First-principles data

5-atom Sn nanocluster on a single-layer 1T-SnS₂ nanosheet, lowest form found, unreacted with the surface | r2SCAN+rVV10 (remark: this method missed its lab check) | cluster binding energy per atom vs. separated adatoms on the surface (positive = bound): 0.40 eV | detachment energy of one atom to an isolated adatom: 0.24 eV | cohesive energy per atom of the adsorbed cluster, including its bonding to the surface, vs. free atoms (positive = bound): 2.72 eV | fragmentation energy, N → 3 + 2 atoms, both fragments adsorbed: 1.03 eV
supported Pd_2 cluster on bare β-phase Si₃N₄(0001), lowest form found, unreacted with the surface | HSE06+D3(BJ)//r2SCAN+rVV10 (remark: the same calculation in r2SCAN+rVV10 missed its lab check; the surface is metastable, as it has a lower form) | cluster binding energy per atom vs. separated adatoms on the surface (positive = bound): 0.06 eV | detachment energy of one atom to an isolated adatom: 0.13 eV | cohesive energy per atom of the adsorbed cluster, including its bonding to the surface, vs. free atoms (positive = bound): 3.82 eV
4-atom Ni cluster on TiN(111) capped by 1 ML F occupying the N sites of the following layer, lowest form found, unreacted with the surface | RPBE (remark: the same calculation in r2SCAN+rVV10 missed its lab check; rests on an intact structure that is metastable against reacting with the surface; a cluster changed between flat and heaped in this method; an idealized termination; the flat form isn't level) | cluster binding energy per atom vs. separated adatoms on the surface (positive = bound): 1.14 eV | detachment energy of one atom to an isolated adatom: 1.97 eV | formation energy per atom relative to the bulk metal: 2.18 eV | cohesive energy per atom of the adsorbed cluster, including its bonding to the surface, vs. free atoms (positive = bound): 1.95 eV | fragmentation energy, N → 2 + 2 atoms, both fragments adsorbed: 2.60 eV
a 3-atom Zn cluster on bare RuO2(110), lowest form found, unreacted with the surface | RPBE (remark: the same calculation in r2SCAN+rVV10 missed its lab check; a much lower form may have been missed; the slab's magnetism may be an artefact; the heaped form may be barely stable, or a saddle) | cluster binding energy per atom vs. separated adatoms on the surface (positive = bound): 0.36 eV | detachment energy of one atom to an isolated adatom: 0.04 eV | formation energy per atom relative to the bulk metal: -0.12 eV | cohesive energy per atom of the adsorbed cluster, including its bonding to the surface, vs. free atoms (positive = bound): 0.86 eV